Calculated properties

According to ωB97X-D3(BJ), the homogeneous gas-phase protolytic reaction between GeH(OH)3 and H2O producing Ge(OH)4 and H2 has a Ge-O distance (new bond in the first product) of 1.76 Å, a Ge-O Mayer bond order (new bond in the first product) of 1.13, a Hirshfeld charge on the Ge in the first product of 0.64 e, a H-H distance (new bond in the second product) of 0.76 Å and a H-H Mayer bond order (new bond in the second product) of 1.00.